Ga2 Mn1 Zr6 (No. 189) by r²SCAN → Ga quadrupolar coupling constant C_Q (absolute value) 35.8 MHz, highest-frequency Ga NQR line 17.9 MHz